Q: What does PBEsol give for Ba3Si4 [Immm, no. 71]?
A: The density of states within about 0.2 eV of the Fermi level is 0.571 states/eV per atom.

Q: What does LDA give for Co3Cu [P-6m2]?
A: The net magnetic moment is 1.1 μB per atom.

Task: estimate the HSE06 result for Mg4SSe3 [Amm2, no. 38] ((001) plane strained biaxially by +1.2%).
Answer: volume 25 Å³ per atom

Q: What does r2SCAN give for Zr4CrS4 [I4/m, no. 87]?
A: The density is 5.289 g/cm³, the mean distance to the nearest neighbour is 2.602 Å, the lattice constant a is 9.796 Å, the lattice constant c is 3.567 Å and the mean distance from the Zr site to its 7 nearest neighbours is 2.686 Å.

Task: estimate the SG4 result for ScICl [P1, no. 1] ((001) plane strained biaxially by -1.5%) (remark: doubtful: the average over energy may be far from the value at the Fermi level itself, and can even change the other way).
Answer: density of states within about 0.4 eV of the Fermi level 0.663 states/eV per atom

Q: What does PET-OMat-S (machine-learned potential) give for Hf2MnFeIr2Al2 [P-4m2]?
A: The lowest optical phonon at the zone centre (negative if imaginary) is 98.12 cm⁻¹.

Q: What does PET-MAD-S 1.6 (machine-learned potential) give for Hf4Ru5Zn [P4/mmm, no. 123]?
A: The shear modulus (Hill average) is 90.92 GPa, the Young's modulus (Hill average) is 229.9 GPa, the elastic constant C11 is 322.5 GPa, the elastic constant C12 is 85.01 GPa, the elastic constant C13 is 76.58 GPa and the elastic constant C33 is 340.2 GPa.

Q: What does PBEsol give for BaAu [Pm-3m, no. 221]?
A: The formation energy is -0.6 eV per atom.

Q: What does r2SCAN give for Sc3Ga2Al2N7 [R3m] (+1.2% uniaxial strain along [11-20])?
A: The hole mass (harmonic mean over directions) is 0.582 m_e, the energy relative to the unstrained cell is 1.675 meV/atom and the uniaxial stress, positive in tension is 4.454 GPa.

Task: estimate the r2SCAN+rVV10 result for Mg2Sn3ZnO6 [Pm, no. 6].
Answer: mean electron effective mass 0.50 electron masses

Task: estimate the HSE06+D3(BJ) result for C28H32CdO9 [C2, no. 5] (P = 1.5 GPa).
Answer: theoretical smallest direct gap 3.686 eV

Q: What does PBEsol give for HfTe2 [I-42d, no. 122]?
A: The volume is 37 Å³ per atom.